Simulation summary

Within r2SCAN+rVV10, tetragonal Pt₉FeV₂ (space group P4/mmm) is found to have a net moment of 0.62 μB/atom.
tetragonal Cu₂RhFe (space group P4/mmm) was studied in WC, where its net moment equals 0.96 μB/atom.